Relaxed structures from a DFT study of Zn on Hf's site near the interface of amorphous HfO2 on amorphous InGa3Zn2O8

They can include metastable forms and reference structures, such as a clean host or a free molecule. Learned potentials proposed many of the starting structures, and made any amorphous part.

A periodic cell (Ga30Hf39In10O160Zn21, charge -1, net moment 1 μB), relaxed in HSE06:
260
Lattice="11 0 0 0 11 0 0 0 25.96" pbc="T T T"
O 6.25 8.388 0.02
Ga 0.852 4.856 0.16
O 0.638 1.349 0.404
Ga 1.795 9.368 0.565
O 4.5 5.756 0.73
O 4.283 10.99 0.673
O 0.481 8.096 0.837
O 10.257 5.85 0.933
O 3.429 8.461 0.91
Zn 4.758 1.892 1
In 9.761 2.439 1.121
O 7.7 9.968 1.293
O 1.813 5.514 1.647
Zn 7.288 0.851 1.692
O 7.176 5.854 1.701
Zn 7.064 7.97 1.789
In 9.774 9.809 1.829
O 1.037 10.373 1.956
O 6.215 2.619 2.144
Zn 5.699 4.578 2.076
Ga 4.493 9.772 2.097
Ga 1.404 1.288 2.154
O 3.15 2.03 2.197
Ga 0.5 6.774 2.251
O 9.008 7.79 2.346
O 0.589 3.023 2.411
In 3.459 6.768 2.448
O 9.348 0.852 2.485
Ga 8.887 5.615 2.527
O 8.902 3.729 2.556
Zn 2.607 3.851 2.695
O 5.21 8.078 2.869
O 5.77 0.049 2.986
O 1.713 7.845 3.135
O 4.217 4.918 3.361
O 10.588 5.794 3.537
O 3.333 10.164 3.473
Zn 7.55 2.868 3.619
Zn 4.042 1.003 3.716
Ga 1.501 9.646 3.736
Ga 0.154 4.072 3.898
O 10.3 9.633 3.972
O 1.172 0.748 4.092
O 8.179 6.056 4.283
In 10.089 0.782 4.517
In 9.052 7.955 4.495
Ga 6.744 10.642 4.467
O 1.891 4.294 4.557
Ga 5.437 7.871 4.723
O 7.093 8.877 4.672
O 8.025 0.95 4.946
O 3.472 6.907 4.884
O 10.253 2.958 5.044
O 6.59 3.578 5.074
Ga 3.456 5.064 5.157
O 3.681 1.944 5.293
Ga 7.223 5.193 5.546
O 1.62 9.292 5.588
O 5.899 6.432 5.723
O 5.871 0.216 5.977
In 1.909 1.216 6.041
Ga 2.772 8.024 6.148
Zn 5.066 2.906 6.169
O 4.583 8.682 6.346
O 9.762 7.881 6.435
O 10.815 0.306 6.563
Zn 0.034 9.3 6.714
Ga 7.448 1.074 6.772
Ga 10.466 3.394 6.814
O 4.065 4.528 6.822
Ga 4.753 10.36 7.128
O 7.98 5.176 7.243
O 1.059 2.613 7.33
O 10.567 5.139 7.292
Zn 5.694 7.211 7.439
O 3.037 10.981 7.402
O 6.329 2.314 7.553
O 9.104 2.312 7.563
Ga 9.131 6.619 7.62
O 2.061 7.433 7.727
O 8.322 10.743 7.78
Ga 9.921 0.64 8.201
O 7.448 7.649 8.185
Zn 0.931 5.901 8.301
O 5.804 10.387 8.61
In 7.709 3.603 8.652
O 0.43 9.792 8.675
Ga 4.208 4.669 8.762
O 4.554 6.655 8.892
Ga 7.468 9.39 8.857
Ga 2.218 10.331 8.929
Zn 1.787 2.649 9.041
O 3.78 2.877 9.146
Zn 5.48 1.557 9.178
O 10.215 6.896 9.21
O 6.025 4.636 9.49
Ga 2.869 7.385 9.476
O 2.38 5.461 9.602
O 3.478 9.174 9.601
O 1.97 0.777 9.988
O 9.929 0.97 10.027
O 7.217 2.025 10.05
Ga 10.74 8.69 10.04
O 8.957 9.307 10.129
In 6.286 6.591 10.266
O 8.897 4.148 10.388
O 6.433 8.8 10.465
O 1.359 7.828 10.623
Ga 9.554 5.855 10.666
Ga 4.898 9.89 10.678
O 4.841 0.713 10.757
O 1.111 3.151 10.76
Ga 8.332 0.913 11.006
O 8.143 6.846 11.148
Zn 0.506 0.445 11.159
In 3.339 2.001 11.231
Ga 1.843 4.8 11.42
Zn 7.256 3.446 11.504
O 3.527 4.016 11.7
O 10.97 5.329 11.691
Ga 7.946 8.797 11.683
O 4.978 6.694 11.861
O 0.095 9.594 11.857
In 10.288 3.144 12.045
O 7.714 10.67 12.197
O 4.598 9.425 12.403
O 8.379 2.093 12.478
Ga 1.148 8.028 12.523
Ga 4.713 5.051 12.586
O 10.977 1.277 12.829
O 6.297 4.241 12.813
O 2.094 6.298 12.84
O 2.808 0.936 12.923
Zn 5.676 8.028 13.198
O 1.245 3.702 13.342
O 10.591 7.412 13.42
O 7.591 8.204 13.364
Zn 10.343 10.397 13.468
Zn 3.482 10.209 13.642
O 9.681 4.214 13.799
Hf 0.234 5.52 13.873
Hf 7.4 0.867 14.096
Hf 1.559 1.926 14.112
O 2.148 8.602 14.059
O 4.347 5.245 14.393
Zn 8.871 7.402 14.549
O 5.766 2.083 14.687
Hf 3.223 6.837 14.725
O 8.901 10.685 14.74
Zn 5.906 4.032 14.779
O 4.903 7.991 14.979
O 0.514 10.75 15.056
O 8.498 2.125 15.34
O 6.114 10.661 15.267
O 1.637 5.66 15.37
O 2.991 2.442 15.507
O 3.313 10.631 15.526
O 7.296 5.084 15.629
O 10.045 5.956 15.611
O 0.419 2.147 15.78
Hf 9.032 4.105 15.777
Hf 4.628 1.091 16.042
Hf 9.941 0.831 16.107
Hf 1.62 9.446 16.114
O 7.882 7.816 16.208
Hf 6.135 8.904 16.423
O 2.701 7.652 16.61
O 10.986 8.117 16.706
O 10.939 4.109 17.04
Hf 1.816 2.998 17.145
Hf 0.652 6.198 17.06
O 5.39 4.207 17.347
O 10.103 10.385 17.52
O 5.939 1.252 17.6
Hf 6.868 5.716 17.61
O 5.448 7.257 17.565
O 8.447 4.311 17.725
Hf 9.133 8.499 17.735
O 9.511 1.825 17.895
O 3.503 1.923 17.898
O 7.497 9.73 17.863
O 2.184 10.067 17.884
O 2.139 4.847 18.018
O 4.952 9.736 17.969
Hf 3.667 8.098 18.431
O 1.054 1.772 18.564
O 8.248 6.869 18.691
Hf 5.275 2.816 18.833
Hf 10.029 3.65 18.871
O 10.742 5.77 18.91
O 1.637 7.534 19.006
Hf 6.382 10.919 19.184
Hf 10.055 0.418 19.258
Hf 2.669 0.502 19.289
O 6.046 4.834 19.343
O 10.118 8.45 19.548
O 3.797 6.462 19.679
O 6.916 2.101 19.832
Hf 1.745 5.637 19.905
O 4.62 0.925 19.993
O 3.247 9.428 20.108
O 8.337 10.797 20.112
O 0.775 10.793 20.171
O 0.712 3.903 20.322
O 8.847 4.519 20.273
Hf 9.432 6.501 20.418
O 9.853 2.079 20.47
O 4.22 3.446 20.462
Hf 0.949 8.778 20.509
O 6.125 9.743 20.915
O 2.373 1.607 21.132
Hf 4.689 5.349 21.17
Hf 7.626 3.243 21.302
O 0.377 6.802 21.278
O 8.051 7.688 21.335
Hf 0.567 2.292 21.507
O 2.624 5.587 21.744
Hf 8.075 9.632 21.793
O 6.611 4.918 21.892
Hf 4.359 9.062 21.86
O 10.246 9.489 21.927
Hf 4.211 2.009 22.003
O 5.264 7.188 22.016
O 2.269 8.441 22.15
O 6.222 2.164 22.538
O 9.085 5.695 22.501
O 4.247 10.97 22.542
O 4.219 3.974 22.909
Hf 7.204 6.679 22.934
O 8.703 2.774 22.953
O 0.475 3.453 23.126
Hf 1.611 6.774 23.061
O 0.419 0.929 23.237
O 7.12 8.722 23.457
O 8.641 10.739 23.492
Hf 10.634 10.155 23.729
Hf 9.668 4.344 23.842
O 3.162 1.71 24.031
O 0.318 8.217 23.97
O 4.247 8.93 24.021
Hf 7.095 2.225 24.43
O 3.076 6.358 24.408
O 0.281 5.794 24.496
O 5.767 5.968 24.453
Hf 3.924 10.864 24.571
O 6.086 0.32 24.728
Hf 1.264 2.165 24.669
O 8.417 6.72 24.743
Hf 4.123 4.486 24.779
O 7.999 4.001 24.987
O 1.929 10.315 24.98
Hf 7.476 9.916 25.127
Hf 4.603 7.458 25.35
O 5.405 3.02 25.421
Hf 10.173 7.368 25.387
O 10.659 3.496 25.531
O 2.311 3.823 25.462
O 9.589 9.43 25.501
Zn 7.208 5.543 25.79
O 8.224 1.373 25.916

A periodic cell (Ga30Hf39In10O160Zn21, charge +2), relaxed in HSE06:
260
Lattice="11 0 0 0 11 0 0 0 25.96" pbc="T T T"
Ga 0.801 4.832 0.239
O 0.598 1.32 0.393
O 4.401 5.837 0.605
Ga 1.796 9.324 0.565
O 4.287 0.011 0.669
O 0.584 7.96 0.774
O 3.47 8.485 0.87
O 10.229 5.811 0.975
Zn 4.783 1.909 1.068
In 9.713 2.413 1.121
O 7.672 9.956 1.321
Zn 7.263 0.817 1.739
O 1.812 5.47 1.694
O 7.12 5.778 1.788
Zn 7.047 7.928 1.811
In 9.746 9.826 1.855
O 0.989 10.328 1.933
Ga 1.387 1.266 2.145
Ga 4.484 9.753 2.084
O 3.137 2.011 2.192
O 6.295 2.492 2.228
Ga 0.528 6.754 2.286
O 9.019 7.786 2.288
O 0.575 3.004 2.388
In 3.491 6.735 2.391
O 9.32 0.859 2.521
Ga 8.897 5.593 2.527
O 8.917 3.707 2.581
Zn 2.607 3.817 2.716
Zn 5.965 4.393 2.681
O 5.205 8.05 2.857
O 5.74 10.983 3.008
O 1.752 7.838 3.112
O 4.209 4.904 3.364
O 3.31 10.153 3.44
O 10.595 5.788 3.559
Zn 4.041 0.968 3.7
Ga 1.508 9.623 3.724
Zn 7.786 2.67 3.754
Ga 0.141 4.049 3.88
O 10.293 9.618 3.974
O 1.178 0.732 4.072
O 8.194 6.077 4.265
In 10.118 0.741 4.548
In 9.062 7.95 4.483
Ga 6.734 10.612 4.476
O 1.876 4.245 4.571
Ga 5.424 7.858 4.713
O 7.099 8.854 4.66
O 6.523 3.697 4.813
O 8.025 0.954 4.949
O 3.467 6.895 4.891
O 10.211 2.945 5.029
Ga 3.421 5.06 5.159
O 3.717 1.927 5.268
Ga 7.233 5.215 5.515
O 1.626 9.289 5.58
O 5.907 6.434 5.721
O 5.899 0.189 5.999
In 1.944 1.208 6.016
Zn 5.106 2.925 6.082
Ga 2.775 8.021 6.144
O 4.588 8.674 6.344
O 9.768 7.879 6.43
O 10.836 0.29 6.56
Zn 0.05 9.283 6.715
Ga 7.457 1.03 6.8
Ga 10.49 3.38 6.798
O 4.091 4.51 6.801
Ga 4.76 10.342 7.136
O 7.993 5.158 7.194
O 1.087 2.603 7.298
O 10.567 5.121 7.3
Zn 5.705 7.215 7.431
O 3.054 10.987 7.403
O 6.363 2.352 7.472
O 9.135 2.292 7.558
Ga 9.147 6.604 7.596
O 2.064 7.448 7.733
O 8.352 10.721 7.794
Ga 9.954 0.626 8.202
O 7.458 7.62 8.21
Zn 0.947 5.903 8.269
In 7.75 3.602 8.604
O 5.823 10.394 8.616
Ga 4.253 4.663 8.725
O 0.438 9.819 8.685
O 4.571 6.631 8.884
Ga 7.49 9.371 8.859
Ga 2.237 10.331 8.925
Zn 1.825 2.624 9.005
Zn 5.485 1.572 9.126
O 3.812 2.881 9.147
O 10.225 6.905 9.195
O 6.07 4.62 9.49
Ga 2.889 7.381 9.471
O 2.38 5.467 9.587
O 3.501 9.172 9.592
O 2.016 0.778 9.999
O 9.942 0.988 10.031
O 7.238 2.008 9.979
Ga 10.76 8.684 10.025
O 8.984 9.303 10.142
In 6.302 6.589 10.262
O 8.917 4.157 10.369
O 6.455 8.804 10.472
Ga 9.563 5.875 10.639
O 1.374 7.841 10.628
O 1.071 3.148 10.694
Ga 4.923 9.907 10.651
O 4.903 0.736 10.755
Ga 8.33 0.912 10.975
Zn 0.522 0.448 11.132
In 3.388 1.997 11.221
O 8.154 6.842 11.18
Ga 1.821 4.77 11.337
Zn 7.182 3.441 11.39
O 3.496 4.02 11.698
O 10.989 5.352 11.668
Ga 7.965 8.788 11.679
O 4.946 6.74 11.831
In 10.255 3.148 11.914
O 0.135 9.624 11.882
O 7.761 10.674 12.199
O 8.326 2.124 12.444
O 4.609 9.468 12.391
Ga 1.175 8.068 12.515
Ga 4.654 5.106 12.553
O 6.273 4.318 12.686
O 10.944 1.31 12.793
O 2.81 0.977 12.94
O 2.118 6.343 12.888
Zn 5.659 8.053 13.17
O 1.258 3.738 13.285
O 10.613 7.429 13.403
O 7.578 8.236 13.376
Zn 10.358 10.435 13.46
Zn 3.469 10.237 13.607
O 9.713 4.195 13.753
Hf 0.28 5.544 13.818
Hf 7.424 0.871 14.023
Hf 1.495 1.961 14.048
O 2.151 8.64 14.089
O 4.386 5.269 14.403
Zn 8.886 7.402 14.46
O 5.774 2.116 14.618
Zn 6.001 4.043 14.589
Hf 3.218 6.841 14.739
O 8.923 10.707 14.746
O 4.907 8.005 14.981
O 0.554 10.856 15.086
O 6.103 10.705 15.2
O 8.472 2.127 15.32
O 1.617 5.642 15.393
O 2.919 2.427 15.501
O 7.396 5.089 15.469
O 3.386 10.607 15.534
Hf 9.114 4.049 15.619
O 10.017 5.98 15.565
O 0.292 2.306 15.695
Hf 4.603 1.152 15.952
Hf 9.935 0.867 16.114
Hf 1.645 9.48 16.089
O 7.78 7.804 16.184
Hf 6.034 9.058 16.383
O 2.691 7.664 16.631
O 10.962 8.139 16.68
Hf 0.578 6.207 17.038
Hf 1.736 3.023 17.097
O 10.726 4.15 17.079
Hf 7.006 6.162 17.191
O 5.407 7.234 17.522
O 10.123 10.418 17.523
O 5.879 1.176 17.553
O 5.819 4.258 17.577
O 8.169 4.138 17.747
Hf 9.178 8.573 17.725
O 7.482 9.752 17.805
O 9.473 1.837 17.936
O 3.461 2.022 17.888
O 2.177 10.111 17.866
O 2.054 4.839 17.989
O 4.939 9.664 18.022
O 1.001 1.782 18.49
O 6.957 4.344 18.466
Hf 3.626 8.058 18.477
O 8.303 6.851 18.555
Hf 5.208 2.598 18.875
O 10.717 5.76 18.928
Hf 10.069 3.609 18.987
O 1.628 7.537 19.03
Hf 6.399 10.846 19.221
Hf 10.041 0.419 19.282
Hf 2.602 0.515 19.273
O 10.097 8.478 19.518
O 3.802 6.378 19.732
O 4.564 0.911 19.94
O 6.886 1.979 19.867
Hf 1.693 5.642 19.906
O 3.192 9.429 20.115
O 8.344 10.732 20.096
O 8.759 4.482 20.211
O 0.787 10.835 20.194
O 0.662 3.886 20.313
Hf 9.409 6.48 20.428
O 9.861 2.053 20.518
O 4.565 3.588 20.492
Hf 0.931 8.794 20.556
O 6.116 9.768 20.964
O 2.393 1.785 21.065
O 0.328 6.819 21.261
O 8.018 7.681 21.276
Hf 7.524 3.234 21.357
Hf 4.518 5.43 21.472
Hf 0.546 2.287 21.592
O 6.553 4.977 21.787
O 2.469 5.519 21.774
Hf 8.114 9.611 21.828
Hf 4.308 9.121 21.89
O 10.27 9.499 21.927
Hf 4.158 2.067 22.098
O 5.225 7.255 22.081
O 2.227 8.427 22.171
O 9.069 5.669 22.418
O 4.176 0.037 22.532
O 6.161 2.199 22.574
Hf 7.233 6.662 22.942
O 8.607 2.854 22.99
O 4.13 4.002 22.99
Hf 1.525 6.764 23.117
O 0.442 0.922 23.234
O 0.394 3.477 23.156
O 7.27 8.656 23.509
O 8.677 10.733 23.506
Hf 10.655 10.144 23.775
O 3.114 1.738 24.033
Hf 9.566 4.427 23.954
O 0.216 8.178 23.967
O 4.255 8.998 24.003
O 3.096 6.392 24.301
O 5.797 5.944 24.421
Hf 7.057 2.199 24.482
O 0.259 5.785 24.556
Hf 3.883 10.896 24.606
O 6.056 0.297 24.684
Hf 1.209 2.202 24.698
O 8.487 6.417 24.714
Hf 4.08 4.512 24.928
O 1.887 10.273 24.965
O 7.981 3.896 25.152
Hf 7.487 9.96 25.175
Hf 4.635 7.484 25.295
O 5.366 3.007 25.45
O 10.619 3.482 25.549
O 2.268 3.828 25.508
Hf 10.126 7.353 25.457
O 9.595 9.407 25.549
O 8.202 1.244 25.889
Zn 7.091 5.437 25.881
O 6.311 8.348 25.954
